Simulation summary

Calculations on a Si dangling bond (backed by two C and one N) with added H near the interface of nitrided SiO2 on 4H-SiC(11-20) (d = 0.7 Å into 4H-SiC from interface 1) with hybrid DFT (HSE06) (remark: one site in one model; a lower structure may be missing; this method missed its lab check) yield a binding energy (positive if bound) relative to interstitial H 6.8 Å into the 4H-SiC (Fermi level at the VBM of 4H-SiC) of 0.91 eV, a binding energy (positive if bound) relative to interstitial H 6.8 Å into the 4H-SiC (Fermi level at mid-gap of 4H-SiC) of 3.87 eV and a binding energy (positive if bound) relative to interstitial H 6.8 Å into the 4H-SiC (Fermi level at the CBM of 4H-SiC) of 2.39 eV.